a-SiO<sub>2</sub> slab with 4.1 surface OH per nm², reaction O-H* + SiH3Cl → O-SiH3* + HCl, lateral cell area: 1.45 nm² | HSE06-D3(BJ)//r²SCAN+rVV10 (remark: r2SCAN+rVV10 missed its lab check on barriers; one patch of a glass that a learned potential made; the reference surface relaxed to a lower form; the slab has a lower form) | saddle-point energy relative to the isolated reactants 0.44 eV